formula & symmetry & system & theory & remark & a_iso(⁷³Ge) [MHz] & uniaxial part (A∥ − A_iso)/2 of the Ge-73 hyperfine tensor [MHz] \\
\hline
zinc-blende SiGe & F-43m & P on Ge's site next to a vacancy of Si, an ordered alloy, charge 0, spin 1/2, about Cs symmetry, nucleus: Ge with 3 Si at 2.41 to 2.50 Å, 3.64 Å from the atom with the most spin, mean of 2 alike & DD-PBE0 on HSE06 geometries & rough, as it's sensitive to the k-mesh; the isotropic part lacks core polarization & -24.2 & -1.37 \\